We ran HSEsol on MgGa₂SiAs₄ (I4̄2m, No. 121) and found that its optical permittivity ε_opt is 9.86, its frequency of the lowest-lying optic mode at the zone centre is 80 cm-1 and its wavenumber of the highest vibrational mode at the Brillouin zone center with TO–LO splitting is 413 cm-1.
When Sr₄BeAl₇O₃(BO₃)₈F (R3, No. 146) is calculated with r2SCAN, the optical permittivity ε_opt is 2.36, the frequency of the lowest-lying optic mode at the zone centre is 18 cm-1 and the wavenumber of the highest vibrational mode at the Brillouin zone center with TO–LO splitting is 1416 cm-1.
We ran HSE06, on the structure from r2SCAN+U on nickel hafnium oxide (NiHfO₃) (R3c, No. 161) and found that its optical permittivity ε_opt is 4.28.
We ran r2SCANh on bismuth trioxide (R3̄c, No. 167) and found that its optical permittivity ε_opt is 5.88, its frequency of the lowest-lying optic mode at the zone centre is 74 cm-1 and its wavenumber of the highest vibrational mode at the Brillouin zone center with TO–LO splitting is 551 cm-1.
When LiBeF3 (C2/c) is calculated with r2SCAN, the optical permittivity ε_opt is 1.90, the lowest optical phonon frequency is 86 cm-1, the wavenumber of the highest vibrational mode at the Brillouin zone center with TO–LO splitting is 1006 cm-1 and the Pekar factor 1/ε_∞ − 1/ε_0 is 0.339.
When niobyl phosphate (Cc, No. 9) is calculated with r2SCAN, the optical permittivity ε_opt is 3.68, the frequency of the lowest-lying optic mode at the zone centre is 90 cm-1, the wavenumber of the highest vibrational mode at the Brillouin zone center with TO–LO splitting is 1229 cm-1 and the average frequency of the IR-active modes is 300 cm-1.
We ran r2SCAN on LiZnBS₃ (Cc, No. 9) and found that its optical permittivity ε_opt is 4.86, its frequency of the lowest-lying optic mode at the zone centre is 67 cm-1 and its wavenumber of the highest vibrational mode at the Brillouin zone center with TO–LO splitting is 905 cm-1.
When Na₃Li₂Cu₃Ti₄O₁₂ (Cmcm, No. 63) is calculated with r2SCAN+U, the optical permittivity ε_opt is 4.94, the frequency of the lowest-lying optic mode at the zone centre is 35 cm-1, the wavenumber of the highest vibrational mode at the Brillouin zone center with TO–LO splitting is 772 cm-1, the frequency of the softest polar mode is 141 cm-1 and the zero-frequency birefringence is 2.43.
We ran HSEsol on cubic BZO and found that its optical permittivity ε_opt is 4.29, its frequency of the lowest-lying optic mode at the zone centre is 103 cm-1, its wavenumber of the highest vibrational mode at the Brillouin zone center with TO–LO splitting is 717 cm-1, its minimum eigenvalue of the static dielectric tensor is 51.3 and its average frequency of the IR-active modes is 123 cm-1. In the lab, BaZrO3 (Pm-3m) shows an electronic permittivity of 4.
We ran r2SCAN+U on gamma-tungstic oxide and found that its optical permittivity ε_opt is 5.25, its lowest optical phonon frequency is 35 cm-1, its wavenumber of the highest vibrational mode at the Brillouin zone center with TO–LO splitting is 1075 cm-1, its maximum principal refractive index n_max is 2.43 and its largest principal Born effective charge of W is 10.13 e. When it is measured, the electronic permittivity is 5 (300 K).
When ordered W₁.₅Mo₁.₅S₁₀ (Pm, No. 6) is calculated with r2SCAN, the optical permittivity ε_opt is 8.15.
We ran HSE06, on the structure from r2SCAN+U on triclinic perovskite bismuth nickelate and found that its optical permittivity ε_opt is 6.69.
We ran r2SCAN on ordered Na₀.₅Li₁.₅BeF₄ (Ima2, No. 46) and found that its optical permittivity ε_opt is 1.89, its lowest optical phonon frequency is 53 cm-1, its wavenumber of the highest vibrational mode at the Brillouin zone center with TO–LO splitting is 969 cm-1 and its Pekar factor 1/ε_∞ − 1/ε_0 is 0.451.
We ran B3LYP on lead scandium oxide (PbSc₂O₄) (Pnma, No. 62) and found that its optical permittivity ε_opt is 5.18, its frequency of the lowest-lying optic mode at the zone centre is 13 cm-1 and its wavenumber of the highest vibrational mode at the Brillouin zone center with TO–LO splitting is 625 cm-1.
When W₃TeO₁₂ (P1, No. 1) is calculated with r2SCAN+U, the optical permittivity ε_opt is 5.66, the lowest optical phonon frequency is 63 cm-1, the wavenumber of the highest vibrational mode at the Brillouin zone center with TO–LO splitting is 1047 cm-1, the maximum principal refractive index n_max is 2.41 and the largest principal Born effective charge of W is 10.58 e.
We ran r2SCAN+U on rhodium tungsten oxide (Rh₂WO₆) (P4₂/mnm, No. 136) and found that its optical permittivity ε_opt is 10.44, its lowest optical phonon frequency is 94 cm-1, its wavenumber of the highest vibrational mode at the Brillouin zone center with TO–LO splitting is 829 cm-1, its maximum principal refractive index n_max is 3.36 and its largest principal Born effective charge of W is 9.81 e.